Calculations on HfTaS2Se2 (C2/m) with r²SCAN+rVV10 yield a mean density of states in a window of roughly ±0.2 eV centred on E_F of 0.353 states/eV per atom.
With HSE06, we obtain for CaLiSb2 (I4/mmm) a mean density of states in a window of roughly ±0.2 eV centred on E_F of 0.407 states/eV per atom.
With MS1, we obtain for Co7Ge (Pmm2) a mean density of states in a window of roughly ±0.2 eV centred on E_F of 0.603 states/eV per atom, a spin polarisation of the electronic states near the Fermi level of -41.37 % and a highest spin moment of any atom of 1.832 μB.
Calculations on Pd8Li (I4/mmm) with PBEsol+SOC yield a mean density of states in a window of roughly ±0.2 eV centred on E_F of 1.347 states/eV per atom.
With r²SCAN+rVV10, we obtain for CrP2Se6 (R3) (+1.5% biaxial strain in the (0001) plane) a mean density of states in a window of roughly ±0.2 eV centred on E_F of 0.488 states/eV per atom, a spin polarisation of the electronic states near the Fermi level of 89.84 %, a highest spin moment of any atom of 2.939 μB, a total energy per atom referenced to zero strain of 2.976 meV atom⁻¹ and a mean in-plane stress σ_∥ (positive = tensile) of 1.273 GPa.
Calculations on Ti6ZnBi2 (P-62m) (cell parameters taken from Zr6ZnBi2) with r²SCAN yield a mean density of states in a window of roughly ±0.2 eV centred on E_F of 0.864 states/eV per atom.
With SOGGA, we obtain for PdNiInSn (P4mm) (uniaxially strained by -3.6% along [001]) a mean density of states in a window of roughly ±0.2 eV centred on E_F of 0.366 states/eV per atom, a Fermi-surface average of v_F of 6.670 10⁵ m/s, a total energy per atom referenced to zero strain of 12.63 meV atom⁻¹ and a uniaxial stress σ (positive in tension) of -6.823 GPa.
Calculations on Ba5Mg (Cmmm) with r²SCAN yield a mean density of states in a window of roughly ±0.2 eV centred on E_F of 1.267 states/eV per atom, a VRH shear modulus G of 6.58 GPa, a VRH Young's modulus of 16.12 GPa, an energy difference ΔE with respect to the C2/m phase of 19.64 meV atom⁻¹, a Poisson's ratio ν_H in the Hill approximation of 0.224 and a polycrystalline longitudinal sound velocity of 2.288 km s⁻¹.
Calculations on TiPdSi2 (P4/mmm) (+2% equibiaxial strain in (001), other strain components zero) with r²SCAN yield a mean density of states in a window of roughly ±0.2 eV centred on E_F of 0.476 states/eV per atom, a Fermi-surface average of v_F of 4.514 10⁵ m/s, a total energy per atom referenced to zero strain of 11.74 meV atom⁻¹ and a mean in-plane stress σ_∥ (positive = tensile) of 6.459 GPa.
With HSE06, we obtain for Sr5Cd (P4/mmm) a mean density of states in a window of roughly ±0.2 eV centred on E_F of 1.039 states/eV per atom.
With optB86b-vdW, we obtain for Hf2ZrCrN4 (Pmmm) a mean density of states in a window of roughly ±0.2 eV centred on E_F of 0.376 states/eV per atom, a spin polarisation of the electronic states near the Fermi level of 5.47 % and a highest spin moment of any atom of 2.541 μB.
Calculations on Sc4Ir3Pd (Cmmm) with rSCAN yield a mean density of states in a window of roughly ±0.2 eV centred on E_F of 0.334 states/eV per atom.
Calculations on Pb7Bi2 (P-31m) with HSE06 (remark: doubtful: the k-mesh, or the interpolation on it, may be too coarse) yield a mean density of states in a window of roughly ±0.2 eV centred on E_F of 0.543 states/eV per atom.
With r²SCAN, we obtain for TiFeSb (P6_3mc) (remark: doubtful) a mean density of states in a window of roughly ±0.2 eV centred on E_F of 0.587 states/eV per atom, a spin polarisation of the electronic states near the Fermi level of -36.73 % and a highest spin moment of any atom of 2.169 μB.
Calculations on CaRhCoSnSi (Imm2) with PBEsol yield a mean density of states in a window of roughly ±0.2 eV centred on E_F of 0.407 states/eV per atom.
Calculations on Zr2AuIn3 (R-3m) with HSE06 yield a mean density of states in a window of roughly ±0.2 eV centred on E_F of 0.391 states/eV per atom.
With LDA (VWN), we obtain for Hf2Mn (I4/mmm) (on the lattice of Ta2Mn) a mean density of states in a window of roughly ±0.2 eV centred on E_F of 1.249 states/eV per atom and a Fermi-surface average of v_F of 2.814 10⁵ m/s.
Calculations on CrFe5Ni (R3m) with r²SCAN (remark: doubtful) yield a mean density of states in a window of roughly ±0.2 eV centred on E_F of 0.962 states/eV per atom, a spin polarisation of the electronic states near the Fermi level of -43.88 % and a highest spin moment of any atom of 2.986 μB.
Calculations on Sc2Co2Zn (Immm) with PBEsol yield a mean density of states in a window of roughly ±0.2 eV centred on E_F of 0.758 states/eV per atom.
Calculations on AgPtCu2 (P2/c) with r²SCAN yield a mean density of states in a window of roughly ±0.2 eV centred on E_F of 0.351 states/eV per atom.
Calculations on Ti2TaRu3 (Cmmm) with LDA yield a mean density of states in a window of roughly ±0.2 eV centred on E_F of 0.700 states/eV per atom.
Calculations on BaY2Hg4 (Immm) with PBEsol yield a mean density of states in a window of roughly ±0.2 eV centred on E_F of 0.745 states/eV per atom.
Calculations on VCu3 (P6_3/mmc) with PBEsol (remark: not the ground state) yield a mean density of states in a window of roughly ±0.2 eV centred on E_F of 0.875 states/eV per atom, a spin polarisation of the electronic states near the Fermi level of 1.14 %, a highest spin moment of any atom of 1.206 μB and an energy difference ΔE with respect to the P4/mmm phase of 145.5 meV atom⁻¹.
With r²SCAN+rVV10, we obtain for MnRuBr6 (C2/m) (-2.4% biaxial strain in the (010) plane) a mean density of states in a window of roughly ±0.2 eV centred on E_F of 0.390 states/eV per atom, a spin polarisation of the electronic states near the Fermi level of -16.63 %, a highest spin moment of any atom of 4.347 μB, a total energy per atom referenced to zero strain of 7.174 meV atom⁻¹ and a mean in-plane stress σ_∥ (positive = tensile) of -1.733 GPa.